Q: What does r2SCAN+rVV10 give for the (0001) surface of CsNdTe2 (R-3m) (ending in half a plane of Cs over Te)?
A: The tensile surface stress τ averaged over in-plane directions is 0.0 N/m.

Task: estimate the r2SCAN result for a (0001)-oriented surface of calcite calcium carbonate (top layer a half layer of Ca, then CO3).
Answer: tensile surface stress τ averaged over in-plane directions 0.7 N/m

Q: What does r2SCAN give for a (01-12)-oriented surface of V5Al2C3 (R-3m) (top layer Al, then V, V, C and VC)?
A: The tensile surface stress τ averaged over in-plane directions is 1.6 N/m.

Task: estimate the r2SCAN+U result for a (001)-oriented surface of cobalt metagermanate (CoGeO3) (C2/c) (top layer O, then O, O and Ge).
Answer: tensile surface stress τ averaged over in-plane directions 2.0 N/m

Task: estimate the r2SCAN result for a (001)-oriented surface of zirconium monosulfide (ZrS) (P4/nmm) (top layer S, then Zr).
Answer: tensile surface stress τ averaged over in-plane directions 1.6 N/m

Q: What does r2SCAN give for a (101)-oriented surface of LaRu2Si2 (I4/mmm) (top layer a half layer of La, then Ru)?
A: The tensile surface stress τ averaged over in-plane directions is 1.7 N/m.

Q: What does r2SCAN give for a (210)-oriented surface of antiperovskite Mg3SbN (top layer a half layer of MgSb, then Mg2N)?
A: The tensile surface stress τ averaged over in-plane directions is 0.5 N/m.

Q: What does r2SCAN+rVV10 give for the (001) surface of Zr2Te (C2/m) (ending in Zr over Te)?
A: The tensile surface stress τ averaged over in-plane directions is 0.1 N/m.